{"compound": "amorphous In-Zn oxide (In:Zn = 5:1)", "system": "O atom (bonded to 3 In and 1 Zn; to 1 In and 3 Zn without the defect; 1.55 Å from the defect) at interstitial H (charge -1; as a hydroxyl; nearest metals Zn at 2.4 Å, Zn at 2.4 Å, Zn at 2.5 Å, In at 2.5 Å and In at 3.1 Å)", "method": "r2SCAN meta-GGA", "remark": "not checked against measurements; a learned potential made the glass; metals trap two of the electrons, and in HSE06 such forms are almost never as stable as charge +1; includes a lasting rearrangement of the glass; without the cell's charged background, about 0.2 eV higher per unit of positive charge; with the core hole its sign may differ", "initial-state O 1s binding energy relative to the average for oxygen in the defect-free film [eV]": -0.36, "O 1s binding energy shift in the initial-state approximation, relative to the same atom without the defect [eV]": -0.60}
{"compound": "amorphous In-Ga-Zn oxide (In:Ga:Zn = 2:1:3)", "system": "O atom (neighbours In at 2.05 Å (which has 5 O), In at 2.09 Å (6 O), In at 2.11 Å (6 O); 2.95 Å from the defect) at interstitial H (charge -1; as H on metal; nearest metals Zn at 1.7 Å, In at 1.9 Å, Zn at 2.9 Å, Zn at 3.4 Å and Ga at 3.5 Å)", "method": "r2SCAN meta-GGA", "remark": "not checked against measurements; a learned potential made the glass; usually not the lowest form at this charge; includes a lasting rearrangement of the glass; without the cell's charged background, about 0.2 eV higher per unit of positive charge; with the core hole its sign may differ", "initial-state O 1s binding energy relative to the average for oxygen in the defect-free film [eV]": -0.76, "O 1s binding energy shift in the initial-state approximation, relative to the same atom without the defect [eV]": -0.66}